First-principles data

FePt8, (100) film, about 8 Å thick ({110} on the underlying cubic axes), with Cu for the outermost Pt by r²SCAN → mean density of states in a window of roughly ±0.2 eV centred on EF 0.566 states/eV per atom, spin polarisation near the Fermi level -13.26 %, maximum local spin moment 3.427 μB
In2PdSc(110) surface (C2/m, no. 12), 4.5 Å thick by HSE06 (remark: doubtful) → mean density of states in a window of roughly ±0.2 eV centred on EF 0.575 states/eV per atom
Ni2Zr2GeSb(110) surface (I-42d, no. 122), 8.4 Å thick by HISS → mean density of states in a window of roughly ±0.2 eV centred on EF 0.371 states/eV per atom
Ni2YGe(10-10) surface (P6_3/mmc, no. 194), 7.0 Å thick by HSE06 → mean density of states in a window of roughly ±0.2 eV centred on EF 0.485 states/eV per atom